{"formula": "monoclinic HfO2", "case": "H-N pair (H_i–N_i), charge +1, spin 1/2, about C1 symmetry, nucleus: O with 3 Hf at 2.05 to 2.16 Å, 2.4 Å from the atom with the most spin", "xc": "HSE06", "remark": "this charge is never the stable one", "net p spin on the atom (in its PAW sphere) [electrons]": 0.082}